First-principles data

We ran r2SCAN+SOC on Rb2TeBr4 (I4/mmm, no. 139) and found that its average electron effective mass is 0.72 mₑ. We ran DFT-r2SCAN on MgAgAs-type TiPtGe (under uniaxial strain of -1% in the [111] direction) and found that its total energy per atom referenced to zero strain is 1.322 meV atom⁻¹ and its axial stress under uniaxial loading (tensile positive) is -2.294 GPa.